HSE06 + Boltzmann transport with a constant mean free path run on Bi₈Ni₈SI (P4), r2SCAN structure (remark: not checked against measurements) finished: transverse orbital magnetoresistance Δρ/ρ (averaged over three axes, with field times mean free path at 100 T nm) = 2.5 %, transverse orbital magnetoresistance Δρ/ρ (averaged over three axes, with field times mean free path at 1000 T nm) = 73 %, longitudinal orbital magnetoresistance Δρ/ρ (averaged over three axes, with field times mean free path at 100 T nm) = 0.91 %, longitudinal orbital magnetoresistance Δρ/ρ (averaged over three axes, with field times mean free path at 1000 T nm) = 18 %
r2SCAN + Boltzmann transport with a constant mean free path run on In₂CuCa (Cmcm), r2SCAN structure, axes a < c < b (remark: not checked against measurements) finished: transverse orbital magnetoresistance Δρ/ρ (averaged over three axes, with field times mean free path at 100 T nm) = 1.5 %, transverse orbital magnetoresistance Δρ/ρ (averaged over three axes, with field times mean free path at 1000 T nm) = 34 %, longitudinal orbital magnetoresistance Δρ/ρ (averaged over three axes, with field times mean free path at 100 T nm) = 0.57 %, longitudinal orbital magnetoresistance Δρ/ρ (averaged over three axes, with field times mean free path at 1000 T nm) = 12 %
PBEsol + Boltzmann transport with a constant mean free path run on epsilon-ZrH2 (I4/mmm), r2SCAN structure (remark: not checked against measurements) finished: transverse orbital magnetoresistance Δρ/ρ (averaged over three axes, with field times mean free path at 100 T nm) = 1.6 %, transverse orbital magnetoresistance Δρ/ρ (averaged over three axes, with field times mean free path at 1000 T nm) = 71 %, longitudinal orbital magnetoresistance Δρ/ρ (averaged over three axes, with field times mean free path at 100 T nm) = 0.89 %, longitudinal orbital magnetoresistance Δρ/ρ (averaged over three axes, with field times mean free path at 1000 T nm) = 24 %
r2SCAN with spin–orbit coupling + Boltzmann transport with a constant mean free path run on A15 OsNb₃ (Pm-3n), r2SCAN structure (remark: not checked against measurements) finished: transverse orbital magnetoresistance Δρ/ρ (averaged over three axes, with field times mean free path at 100 T nm) = 1.3 %, transverse orbital magnetoresistance Δρ/ρ (averaged over three axes, with field times mean free path at 1000 T nm) = 49 %, longitudinal orbital magnetoresistance Δρ/ρ (averaged over three axes, with field times mean free path at 100 T nm) = 0.64 %, longitudinal orbital magnetoresistance Δρ/ρ (averaged over three axes, with field times mean free path at 1000 T nm) = 15 %
r2SCAN with spin–orbit coupling + Boltzmann transport with a constant mean free path run on InMgY (P-62m), r2SCAN structure (remark: not checked against measurements) finished: transverse orbital magnetoresistance Δρ/ρ (averaged over three axes, with field times mean free path at 100 T nm) = 1.9 %, transverse orbital magnetoresistance Δρ/ρ (averaged over three axes, with field times mean free path at 1000 T nm) = 100 %, longitudinal orbital magnetoresistance Δρ/ρ (averaged over three axes, with field times mean free path at 100 T nm) = 0.46 %, longitudinal orbital magnetoresistance Δρ/ρ (averaged over three axes, with field times mean free path at 1000 T nm) = 11 %
PBEsol + Boltzmann transport with a constant mean free path run on PtLuAs (P6₃/mmc), r2SCAN structure (remark: not checked against measurements) finished: transverse orbital magnetoresistance Δρ/ρ (averaged over three axes, with field times mean free path at 100 T nm) = 0.78 %, transverse orbital magnetoresistance Δρ/ρ (averaged over three axes, with field times mean free path at 1000 T nm) = 20 %, longitudinal orbital magnetoresistance Δρ/ρ (averaged over three axes, with field times mean free path at 100 T nm) = 0.38 %, longitudinal orbital magnetoresistance Δρ/ρ (averaged over three axes, with field times mean free path at 1000 T nm) = 5.7 %
PBEsol + Boltzmann transport with a constant mean free path run on Ir₂CaGe₂ (I4/mmm), r2SCAN structure (remark: not checked against measurements) finished: transverse orbital magnetoresistance Δρ/ρ (averaged over three axes, with field times mean free path at 100 T nm) = 0.49 %, transverse orbital magnetoresistance Δρ/ρ (averaged over three axes, with field times mean free path at 1000 T nm) = 17 %, longitudinal orbital magnetoresistance Δρ/ρ (averaged over three axes, with field times mean free path at 100 T nm) = 0.17 %, longitudinal orbital magnetoresistance Δρ/ρ (averaged over three axes, with field times mean free path at 1000 T nm) = 7.9 %
PBEsol + Boltzmann transport with a constant mean free path run on CoLuC₂ (Amm2), r2SCAN structure, axes a < b < c (remark: not checked against measurements) finished: transverse orbital magnetoresistance Δρ/ρ (averaged over three axes, with field times mean free path at 100 T nm) = 0.99 %, transverse orbital magnetoresistance Δρ/ρ (averaged over three axes, with field times mean free path at 1000 T nm) = 33 %, longitudinal orbital magnetoresistance Δρ/ρ (averaged over three axes, with field times mean free path at 100 T nm) = 0.45 %, longitudinal orbital magnetoresistance Δρ/ρ (averaged over three axes, with field times mean free path at 1000 T nm) = 12 %